First-principles data

Compound	Symmetry	Case	Functional	Remark	Result
trigonal AuInSb	P3m1	-	r²SCAN+SOC	-	electronic density of states near the Fermi level (within about 0.2 eV) 0.516 states/eV per atom; mean Fermi velocity ⟨v_F⟩ 9.720 10⁵ m/s
monoclinic Cr2Ta2C3	C2/m	-	GGA-PBEsol	-	electronic density of states near the Fermi level (within about 0.2 eV) 0.476 states/eV per atom; Hill-averaged shear modulus G_H 172.9 GPa; Young's modulus (Voigt–Reuss–Hill average) 427.2 GPa; polycrystalline Poisson's ratio ν (Hill average) 0.235; longitudinal acoustic velocity (polycrystalline average) 6.684 km s⁻¹; polycrystalline transverse sound velocity 3.933 km s⁻¹
Zr2PtSi2Ge	-	(100)-cut slab, about 8 Å thick, orientation given in the ordered crystal's axes, with titanium in place of the outermost germanium	GGA-PBEsol	-	electronic density of states near the Fermi level (within about 0.2 eV) 0.702 states/eV per atom; spin polarization near E_F -9.39 %; maximum atom-resolved spin moment 0.731 μB
hexagonal Ti3Ni3GeSi2	P-62m	-	vdW-DF2	-	electronic density of states near the Fermi level (within about 0.2 eV) 0.646 states/eV per atom
rhombohedral Hf2C(11-20) slab	R-3m	8.1 Å thick layer	r²SCAN	doubtful: the average over energy may be far from the value at the Fermi level itself, and can even change the other way	electronic density of states near the Fermi level (within about 0.2 eV) 0.667 states/eV per atom
Ir4Ni5	I4/mmm	(110) surface, 11.0 Å film	vdW-DF2	-	electronic density of states near the Fermi level (within about 0.2 eV) 1.681 states/eV per atom
tetragonal SrPdAl3(100) slab	I4mm	13.0 Å thick layer	GGA-PBEsol	doubtful	electronic density of states near the Fermi level (within about 0.2 eV) 0.524 states/eV per atom
tetragonal LaYInGa(110) slab	P4mm	13.0 Å thick layer	r²SCAN+SOC	-	electronic density of states near the Fermi level (within about 0.2 eV) 0.693 states/eV per atom